At the optB88-vdW//rev-vdW-DF2 level, the reaction cyclo[C(CCH2)CHCHCHCH]* → cyclo[C(C)CHCHCHCH]* + CH2* on Ni-terminated δ-Ni2Si(100) (axes b < a < c) (remark: not checked against measurements) shows a ΔrE for separately adsorbed species of 0.80 eV.
According to optB88-vdW//r2SCAN+rVV10, the reaction aniline → NHPh* + H* (by N-H scission) on bare Ru(0001) (1.01 nm² cell) (remark: not checked against measurements) has a reaction energy from the separated reactants to the adsorbed products, with the surface annealed of -2.73 eV.
According to RPBE//rev-vdW-DF2, the decomposition of surface-bound CH3C(O)2CHC(CH2)O to surface-bound CH3C(O)2CC(CH2)O and hydrogen adatom on Mo(111) (remark: not checked against measurements) has a ΔrE for separately adsorbed species of 0.08 eV.
According to optB88-vdW//rev-vdW-DF2, the reaction I2* → 2 I* on Al-terminated γ-TiAl(110) (remark: not checked against measurements) has a ΔrE for separately adsorbed species of -1.67 eV.